{"formula": "half-Heusler RhHfSb", "case": "holes", "xc": "HSE06 with spin–orbit coupling", "S at carrier concentration 1e+18 cm⁻³ and T = 600 K [μV/K]": 623, "S at carrier concentration 1e+19 cm⁻³ and T = 600 K [μV/K]": 426, "S at carrier concentration 1e+20 cm⁻³ and T = 600 K [μV/K]": 234, "S at carrier concentration 1e+21 cm⁻³ and T = 600 K [μV/K]": 80}
{"formula": "ZrHf3O8", "sg": "P-1", "case": "n-type conduction", "xc": "HSE06 with spin–orbit coupling", "S at carrier concentration 1e+18 cm⁻³ and T = 600 K [μV/K]": -674, "S at carrier concentration 1e+19 cm⁻³ and T = 600 K [μV/K]": -476, "S at carrier concentration 1e+20 cm⁻³ and T = 600 K [μV/K]": -282, "S at carrier concentration 1e+21 cm⁻³ and T = 600 K [μV/K]": -113}